Computed values

Calculations on Cd<sub>3</sub>HgF<sub>8</sub> in Pm with r²SCAN+SOC yield an excess enthalpy over a mechanical mixture of Pnma HgF<sub>2</sub> and Pnma CdF<sub>2</sub> of 1.468 meV per atom.